DFT results

Q: What does PBEsol give for substitutional Ta on the Hf site in HfPtGa [P-62c, hexagonal] (sublattice concentration 1/12)?
A: The DOS within ~0.4 eV of EF is 0.353 states/eV per atom.

Task: estimate the r2SCAN result for Sc3In3Sb2Te4 [P-1, triclinic].
Answer: DOS within ~0.4 eV of EF 0.261 states/eV per atom

Task: estimate the rMS-RPBEl result for substitutional Ge on the C site (site 2 of 4) in Ta4Nb3C7 [R-3m, rhombohedral] (14.3% Ge substitution).
Answer: DOS within ~0.4 eV of EF 0.404 states/eV per atom

Task: estimate the WC result for Ga substituting for In in Au6In [P4/mmm] (1 in 4) (remark: doubtful).
Answer: DOS within ~0.4 eV of EF 0.310 states/eV per atom

Task: estimate the LDA result for substitutional Nb on the Ta site in tantalum(IV) sulfide [R-3m, rhombohedral] (sublattice concentration 1/8).
Answer: DOS within ~0.4 eV of EF 0.471 states/eV per atom

Q: What does PBEsol give for substitutional Ni on the Cu site (6-fold site) in SrPtCu4 [P-6m2, hexagonal] (sublattice concentration 1/24)?
A: The DOS within ~0.4 eV of EF is 0.324 states/eV per atom.

Task: estimate the HSE06 result for ScZnIn2 [Cmcm].
Answer: DOS within ~0.4 eV of EF 0.332 states/eV per atom

Q: What does vdW-DF2 give for a neutral Pd antisite on the Ta site in Ta2VPd9 [P4/mmm, tetragonal] (cell size N_atoms = 24) (remark: not the ground state)?
A: The DOS within ~0.4 eV of EF is 0.595 states/eV per atom, the degree of spin polarisation around EF is 44.80 %, the cell spin magnetic moment is 3.087 Bohr magnetons and the maximum site-projected spin moment is 1.762 Bohr magnetons.